First-principles data

Ti₄PtBi₂ in I4/mcm, #140 / r2SCAN / ΔE_f -0.48 eV/atom
lead thiohypodiphosphate in P2₁/c, #14 / r2SCAN / ΔE_f -0.55 eV/atom
CaCd2 in P63/mmc / r2SCAN / ΔE_f -0.38 eV/atom
LuTeF7 in Cmme / r2SCAN+D4 / ΔE_f -3.14 eV/atom